{"formula": "AgMg2GaSe4", "sg": "I-42m", "case": "(102) surface", "xc": "r2SCAN", "surface formation energy [J m⁻²]": 0.5}